{"compound": "an O vacancy near the interface of amorphous Al2O3 on amorphous InGa3Zn2O8", "system": "5.0 Å into the amorphous InGa3Zn2O8 from interface 1, at a site bonded to 2 Ga + 2 Zn", "method": "HISS", "remark": "one site in one model; the glass itself may hold the carrier; includes a wider rearrangement of the stack; not converged with the cell's size; a lower structure may be missing; the same calculation in HSE06 missed its lab check", "ε(+2/0) − E_VBM, a-InGa3Zn2O8 [eV]": 3.16}
{"compound": "an O vacancy with added H near the interface of amorphous HfO2 on amorphous InGa3Zn2O8", "system": "1.4 Å into the amorphous InGa3Zn2O8 from interface 1", "method": "DFT-r2SCAN", "remark": "one site in one model; one charge is only metastable; the glass itself may hold the carrier; the passivant doesn't stay bonded at the defect; includes a wider rearrangement of the stack; its depth differs with its charge; the same calculation in HSE06 missed its lab check", "ε(+3/+1) − E_VBM, a-InGa3Zn2O8 [eV]": 2.31}